We ran SOGGA on the (100) surface plane of ordered Mg₀.₄Hg₀.₂Zn₀.₄Se in I4̄m2, #119 (6.2 Å thick) and found that its E_vac − E_CBM is 3.94 eV.
When a lithium-for-iridium substitution (Li_Ir) in IrNb₃ in Pm3̄n, #223 (site fraction 1/8) is calculated with PET-MAD-S 1.6 (machine-learned potential), the ΔE_sub is 3.09 eV.
When Hf4CN3 in C2/m is calculated with WC, the average DOS within approximately ±0.4 eV of the Fermi level is 0.261 states/eV per atom.
When the (100) surface plane of CuAuPtTi in I4̄m2, #119 (5.8 Å thick) is calculated with hybrid DFT (HSE06) (remark: doubtful: it includes the strain energy of another functional's geometry), the surface energy is 1.92 J/m^2.
We ran DFT (r2SCAN) on a neutral Zr-on-Sn antisite in Zr5GaSn2 in C2/c (32-atom cell) and found that its mean radial displacement of the defect's first coordination shell (positive outward) is -0.026 angstrom and its maximum host-atom displacement is 0.163 angstrom.
We ran hybrid DFT (HSE06) on a sulfur-for-selenium substitution (S_Se) in GaZrSe in P4/nmm, #129 (site fraction 1/8) and found that its ΔE_sub is -0.31 eV.
When Al₄Co₂Ru₃Ta in Amm2, #38 is calculated with DFT (r2SCAN), the net magnetization is 0.05 μB/atom.
When an arsenic-for-oxygen substitution (As_O) (site 6 of 6) in ordered SrHf₀.₇₅Zr₀.₂₅O₃ in P1̄, #2 (site fraction 1/24) is calculated with r2SCAN50 (remark: doubtful), the computed largest energy gap near the Fermi level is 4.279 eV.
When P substituting for C (site 3 of 3) in Hf4Ti4C5 in R3m (1 in 10) is calculated with TM (remark: doubtful: it includes the strain energy of another functional's geometry), the ΔE_sub is -0.13 eV.
When Al₈CuPtIr₂ in P422, #89 is calculated with SCAN, the average DOS within approximately ±0.4 eV of the Fermi level is 0.393 states/eV per atom.
We ran DFT (r2SCAN) on the (100) surface of Ag4Al5 in I4/mmm (12.8 Å film) and found that its average DOS within approximately ±0.2 eV of the Fermi level is 0.312 states/eV per atom.
When a cadmium-for-gallium substitution (Cd_Ga) (12-fold site) in Ga₅PtCa in P4/mmm, #123 (site fraction 1/20) is calculated with optB86b-vdW, the average DOS within approximately ±0.4 eV of the Fermi level is 0.313 states/eV per atom.
When the (11-20) surface of Na4CdAs2 in R-3m (7.7 Å film) is calculated with hybrid DFT (HSE06), the E_vac − E_CBM is 3.14 eV.
When a silicon-for-phosphorus substitution (Si_P) (site 3 of 3) in Al₄NP₃ in R3m, #160 (site fraction 1/12) is calculated with PBEsol+D3(BJ) (remark: doubtful: the moment doesn't fit the electron count, so bands are partly filled on this k-mesh), the total magnetization of the cell is 0.630 μ_B and the maximum local spin moment is 0.111 μ_B.
When AuCaSb in P6₃mc, #186 is calculated with DFT (r2SCAN), the elastic constant C33 is 42.31 GPa, the elastic constant C44 is 26.58 GPa, the ν_VRH is 0.257, the longitudinal wave velocity of the polycrystalline aggregate is 3.362 km/s, the transverse acoustic velocity vT in polycrystalline form is 1.923 km/s and the Debye temperature (elastic) is 216.8 K.
When the (100) surface plane of AgRhMg₆ in I4/mmm, #139 (4.6 Å thick) is calculated with DFT (PBEsol), the surface energy is 0.97 J/m^2.
When ordered Na₀.₂₅Li₀.₇₅N₃ in C2/m, #12 is calculated with hybrid DFT (HSE06), the computed band gap is 5.09 eV.
We ran HSEsol on P substituting for S (site 3 of 3) in Ag2GaS3 in Cc (1 in 24) and found that its average DOS within approximately ±0.4 eV of the Fermi level is 0.406 states/eV per atom.
When Pt₄NiCo₃ in P1, #1 is calculated with HISS, the average DOS within approximately ±0.4 eV of the Fermi level is 0.263 states/eV per atom, the DOS spin polarization near EF is -13.79 % and the maximum local spin moment is 2.367 μ_B.
We ran DFT (LDA) on a neutral La vacancy in LaNi2Al3 in P6/mmm (36-atom cell) and found that its average DOS within approximately ±0.4 eV of the Fermi level is 0.670 states/eV per atom.
We ran HISS on In₂CuMn in P4/mmm, #123 (remark: doubtful: it relaxed to a cell whose proportions differ from the given one's by over 8%) and found that its net magnetization is 1.06 μB/atom.
When the (101) surface plane of Cu₅Au₄Ni in P4/mmm, #123 (11.0 Å thick) is calculated with DFT (PBEsol), the work function Φ is 4.94 eV.
When a neutral vacant silicon site (Va_Si) (site 1 of 2) in silica in Pmma, #51 (36-site supercell) is calculated with DFT (PBEsol), the total magnetization of the cell is 3.999 μ_B and the maximum local spin moment is 0.743 μ_B.
When a freestanding sheet of ordered Hf₀.₆Zr₀.₄Se₂ is calculated with DFT (PBEsol), the cell length a is 3.731 angstrom, the unit-cell edge length b is 16.21 angstrom and the z_max − z_min of the atomic positions is 3.164 angstrom.